Compound	Symmetry	System	Functional	Remark	Result
thermal ALD cycle TiF4 → purge → SiH4 → purge for Ti5Si3 on the Si/Ti-terminated (0001) surface of Ti5Si3	-	doses: 10 Pa for 2 s then 100 Pa for 10 s, with 5 s purges	a mean-field microkinetic model on RPBE//rev-vdW-DF2 (worse than guessing on published processes)	this model missed its lab check; some by-products' volatility is assumed; no growth of Ti5Si3; that may be false, as this functional puts deposition too far uphill	net Si deposition per ALD cycle at 100 °C 0.00 atoms/nm²; net Ti deposition per ALD cycle at 100 °C 0.00 atoms/nm²
tetragonal Pt2Si	I4/mmm	suspended (001)-oriented film, 0.7 nm in thickness,, 5 atomic layers, both faces Si-terminated, 300 K, current along [110]	PBEsol + non-self-consistent spin-orbit coupling on rescaled r²SCAN geometries	not checked against measurements	ballistic conductance per unit width at E − E_F = -0.2 eV 4.73 G₀/nm; ballistic conductance per unit width at E − E_F = -0.1 eV 5.39 G₀/nm; ballistic conductance per unit width at E − E_F = +0.1 eV 5.78 G₀/nm; ballistic conductance per unit width at E − E_F = +0.2 eV 5.86 G₀/nm
the reaction Co(CH3C(O)CC(CH3)O)(acac)2* → Co(acac)2* + CH3C(O)CC(CH3)O* on Co/Si-terminated CoSi2(110)	-	acac: acetylacetonate	harmonic transition-state theory on r²SCAN+rVV10//rev-vdW-DF2	the same calculation in rev-vdW-DF2 missed its lab check on barriers; the surface itself rearranges; the barrier may be too low, as DFT didn't follow the whole path; the saddle is mainly another motion than the bond's breaking	lg(k_rev/s⁻¹) at 300 °C, site-normalised, unit coverages 7.5
2H-MoS2	-	defect pair of an O atom occupying a S lattice site and a Se atom occupying a S lattice site, 2H polytype, at the measured lattice, charge 0, C1 symmetry, local vibrational mode: the 4th highest of 4, mostly of atoms other than the defect's O, in a phonon gap	r2SCAN	-	higher of the kinetic energy distribution (KED) fractions for the 2 molybdenum atoms 2.06 Å from the defect's oxygen 0.19; kinetic energy fraction of the mode localized on the smaller contributor of the 2 Mo neighbors at 2.06 Å from the defect O 0.13; fraction of the mode's kinetic energy on a nearby Se atom 0.12; fraction of the mode's kinetic energy on a nearby S atom 0.08; fraction of the mode's kinetic energy on a nearby Mo atom 0.07; mode KE fraction on one Mo (2.07 Å from defect O) 0.02
an adatom of Al on the Se face on free-standing monolayer MoSSe (Janus 2H)	-	-	r²SCAN+rVV10+SOC	such values missed their lab check	(+1/0) charge transition level above the VBM 1.18 eV; (+1/0) charge transition level below the CBM 0.42 eV; ε(+1/0) vs. vacuum -4.64 eV; (0/-1) charge transition level above the VBM 1.97 eV; (0/-1) charge transition level below the CBM -0.38 eV; ε(0/-1) vs. vacuum -3.84 eV
P on Ta's site in amorphous Ta50Si20N30	-	mean over sites	r2SCAN	not checked against measurements; a learned potential made the glass; some hops don't start from their lowest state; sites were chosen for an easy hop of the host's atom	energy barrier for hopping into an adjacent Ta vacancy 0.41 eV
slab of Pca2_1 Hf0.5Zr0.5O2(111) in contact on both sides with the (111) surface of short-circuited platinum electrodes	-	6 cation planes thick, ordered alloy, fcc Pt strained to fit the film, abrupt single-domain model, polarization counted from cubic fluorite, with 1 O added for each outermost cation at its top interface, polarized toward the top interface	LDA on r²SCAN+rVV10 geometries	not checked against measurements; an electrode reconstructed; an electrode reconstructed in the reference capacitor	shift in the top-electrode electron injection barrier, referenced to the stoichiometric interface 0.84 eV
Si2N2O	Cmc21	B on Si's site next to a vacancy of N, in its lowest form at each charge	r2SCAN	the pair may not be bound; not checked against measurements	algebraically smallest eigenvalue of P_ij, the elastic dipole tensor, in the -2 charge state with E_F at the valence-band edge (positive if the crystal expands) -4.3 eV; intermediate principal value of the elastic dipole tensor (positive = expansive) for charge state -2, Fermi level at the VBM 7.2 eV; elastic dipole tensor, max. principal value (q = -2, E_F at VBM, > 0 for expansion) 12.0 eV